Simulation summary

Cs2K2ZnP2 [R-3m, no. 166]
functional: DFT (PBEsol)
m_e*: 0.28 mₑ

MgSiO3 ilmenite
functional: HSE06+D3(BJ)
remark: doubtful: it includes the strain energy of another functional's geometry
total energy with respect to the Cmcm structure: -121.5 meV per atom

PoCl [C2/m, no. 12]
functional: r²SCAN+D3(BJ)
average Po nearest-neighbor distance: 2.745 Å

Be2Zn2S3Se [Pm, no. 6]
functional: DFT (PBEsol)
aggregate shear-wave velocity V_S: 3.319 km s⁻¹
elastic Debye temperature θ_D: 425.8 K

Pt7Ni2 [P-31m], at 2.5 GPa
functional: DFT (PBEsol)
minimum optical phonon frequency ω_min at the Γ point (imaginary modes negative): 68.55 cm⁻¹

Rb2Zn2OSe2 [C2/m, no. 12], +2% uniaxial strain along [100], other dimensions held
functional: DFT-LDA
elastic strain energy: 2.679 meV per atom
applied uniaxial stress (σ > 0 for tension): 1.872 GPa

WTi [P42/mmc, no. 131]
functional: DFT (PBEsol)
average volume per atom: 16.0 Å3/atom

AsTe [I4/mmm, no. 139]
functional: DFT-LDA
minimum optical phonon frequency ω_min at the Γ point (imaginary modes negative): 81.47 cm⁻¹